DFT results

Calculations on F on O's site next to Sr on Hf's site in monoclinic HfO2 [P21/c] (charge 0, spin 1/2, on the O site with 3 Hf at a mean 2.08 Å, about C1 symmetry, nucleus: F with 2 Hf at 2.07 to 2.20 Å and 1 Sr at 2.30 Å, part of the defect, 3.09 Å from the atom with the most spin) with HSE06 (remark: this charge is never the stable one; in a test radical the isotropic part was over 25% off the all-electron value) yield a Fermi contact hyperfine constant for ¹⁹F of -0.69 MHz and a ¹⁹F dipolar hyperfine coupling T (A∥ = A_iso + 2T) of 1.79 MHz.

Calculations on the Ca-F pair (Ca_Ga–F_O) in beta-Ga2O3 [C2/m] (charge +1, spin 1/2, on the O site with 3 Ga at a mean 1.91 Å and the Ga site with 6 O at a mean 2.00 Å, about C1 symmetry, nucleus: F with 2 Ga at 1.90 to 2.18 Å and 1 Ca at 2.24 Å, part of the defect, 3.58 Å from the atom with the most spin) with HSE06 (remark: in a test radical the isotropic part was over 25% off the all-electron value) yield a Fermi contact hyperfine constant for ¹⁹F of -0.43 MHz and a ¹⁹F dipolar hyperfine coupling T (A∥ = A_iso + 2T) of 1.26 MHz.

With DD-PBE0 on HSE06 geometries, we obtain for the F-Y pair (F_O–Y_Zr) in zircon (ZrSiO4) (charge +1, spin 1/2, about C1 symmetry, nucleus: F with 1 Si at 1.66 Å, 1 Y at 2.34 Å and 1 Zr at 2.57 Å, part of the defect, 3.02 Å from the atom with the most spin) a Fermi contact hyperfine constant for ¹⁹F of -2.56 MHz, a ¹⁹F dipolar hyperfine coupling T (A∥ = A_iso + 2T) of 4.22 MHz and a net spin within the atom's Voronoi cell of 0.001 electrons.

With HSE06, we obtain for the F-N pair (F_O–N_O) in monoclinic ZrO2 [P21/c] (charge +1, spin 1/2, on the O site with 3 Zr at a mean 2.09 Å and the O site with 3 Zr at a mean 2.09 Å, about C1 symmetry, nucleus: F with 3 Zr at 2.17 to 2.35 Å, part of the defect, 2.6 Å from the atom with the most spin) (remark: this charge is never the stable one; in a test radical the isotropic part was over 25% off the all-electron value) a Fermi contact hyperfine constant for ¹⁹F of -7.38 MHz and a ¹⁹F dipolar hyperfine coupling T (A∥ = A_iso + 2T) of -2.59 MHz.